[PET-OMAD-S (machine-learned potential)] Ti3Ru2Au in P4/mmm: elastic constant C44 = 69.93 GPa, VRH Poisson's ratio = 0.331, vL (polycrystal) = 5.177 km s⁻¹, transverse sound velocity vt of the polycrystalline aggregate = 2.603 km s⁻¹, Debye temperature ΘD from the average sound velocity = 352.4 K
[mBEEF] KAuS₃ in C2/c: mean atomic volume = 30.3 Å³ per atom